Simulation summary

We ran r²SCAN on r²SCAN+rVV10 geometries on a free-standing (101) film of 5 cation layers cut from non-polar orthorhombic (Pbcn) Hf0.5Zr0.5O2 (indexed on a 4.9 × 5.7 × 5.2 Å cell, Hf and Zr in alternate planes, bare) (remark: not checked against measurements) and found that its energy of the parent bulk crystal relative to the bulk monoclinic (P21/c) phase is 107.4 meV per cation.